crystal	space group	theory	result
calcite-type GaBO3	-	r2SCAN	nearest neighbours (B–O) 1.38 Å; nearest neighbours (Ga–O) 1.99 Å
Chevrel-phase Mo3CuS4	P-1, no. 2	r2SCAN	nearest neighbours (Cu–S) 2.29 Å; nearest neighbours (Mo–S) 2.40 Å
Al3YO6	C2/c, no. 15	r2SCAN	nearest neighbours (Al–O) 1.74 Å; nearest neighbours (Y–O) 2.32 Å
Cr2La3N6	I4/mmm, no. 139	r2SCAN	nearest neighbours (Cr–N) 1.84 Å; nearest neighbours (La–N) 2.53 Å